DFT results

tetragonal CaFe₂Si₂ [I4/mmm, #139], -2% strain applied along the [100] axis
functional: PBEsol+SOC
N(E) within ~0.2 eV of EF: 0.866 states/eV per atom
largest atomic spin magnetic moment: 1.496 μ_B
maximum on-site orbital magnetic moment (absolute value): 0.044 μ_B

tetragonal Au₂AgIn [P4/mmm, #123]
functional: HSE12s
N(E) within ~0.2 eV of EF: 0.288 states/eV per atom
Fermi-surface average of vF: 13.13 10⁵ m/s

NiW3B4 [Cm], +5.4% shear strain between [100] and [010]
functional: DFT (r2SCAN)
N(E) within ~0.2 eV of EF: 0.342 states/eV per atom
strain energy per atom: 17.51 meV per atom
σ_shear: 10.50 GPa

trigonal Sn₂SSeTe₂ [P3m1, #156], +1% isotropic strain within the (0001) plane
functional: optB86b-vdW
N(E) within ~0.2 eV of EF: 0.363 states/eV per atom

NiAs-type PtSn [P63/mmc], +0.75% biaxial strain in the (0001) plane
functional: HISS
N(E) within ~0.2 eV of EF: 0.286 states/eV per atom
Fermi-surface average of vF: 13.29 10⁵ m/s
strain energy per atom: 2.063 meV per atom
average in-plane stress (tensile positive): 2.309 GPa

rhombohedral La₄Lu [R3̄m, #166], P = 2 GPa
functional: optB88-vdW
N(E) within ~0.2 eV of EF: 1.498 states/eV per atom

hexagonal RhPd [P6̄m2, #187]
functional: TM
N(E) within ~0.2 eV of EF: 2.111 states/eV per atom
Fermi-surface average of vF: 2.561 10⁵ m/s

tetragonal TaCo₃Zn₂ [P4/mmm, #123]
functional: optB88-vdW
N(E) within ~0.2 eV of EF: 0.576 states/eV per atom
largest atomic spin magnetic moment: 0.117 μ_B